Computed values

At the PET-OMat-S (machine-learned potential) level, a neutral nitrogen vacancy (next to 3 Ga and 1 In) in Al2Ga2InN5 (Cm, no. 8) (30-atom host supercell, chemical potentials taken from the elemental phases) shows a formation energy of 2.4 eV.

At the LDA level, an indium substitutional on silicon in SiGe (R-3m, no. 166) (1 out of 14) shows a calculated gap between filled and empty levels of 0.000 eV.

According to HSE06@PBE, a neutral silicon-on-hafnium antisite (site 2 of 2) in Hf2GeSiO8 (I-4, no. 82) (cell size N_atoms = 24) has a calculated widest gap near the Fermi level of 4.508 eV and a calculated gap between filled and empty levels of 4.508 eV.

At the PW91 level, the (100) face of Al3Ga2P3As2 (Imm2, no. 44) (5.9 Å slab) (remark: doubtful: it includes the strain energy of another functional's geometry) shows a surface energy of 0.8 J/m².

According to PBE, the (010) face of orthorhombic copper diselenide (6.1 Å slab) (remark: doubtful: it includes the strain energy of another functional's geometry) has a surface energy of 0.0 J/m².

At the PBEsol level, the (11-20) face of GaInSb2 (P3m1, no. 156) (6.7 Å slab) shows an electron affinity of 4.5 eV.

At the optB86b-vdW level, a neutral platinum vacancy (11-fold site) in Pd3Pt2Ti3Si8 (Pm, no. 6) (cell size N_atoms = 32) shows a density of states within about 0.4 eV of the Fermi level of 0.513 states/eV per atom.

According to PBE, the (100) surface of PtNiSi2 (Pmn21) (5.3 Å film) has a density of states within about 0.2 eV of the Fermi level of 0.465 states/eV per atom.